Simulation summary

We ran HSE06-D3(BJ)//r²SCAN+rVV10 with a ωB97M-V cluster correction on the etch step (*O)3SiF + HCl(g) + H2O(g) → (*O)2SiClF + *OH + H2O(g) (HCl breaking the Si-O back bond, with H2O as the proton's relay) on hydroxylated (101) face of α-cristobalite (SiO2) bearing 4.9 Q³ silanols per nm² (supercell cross-section 1.63 nm²) (remark: r2SCAN+rVV10 missed its lab check on barriers) and found that its transition-state energy (relative to the separated reactants) is 0.60 eV and its reverse barrier (from the adsorbed products) is 0.31 eV.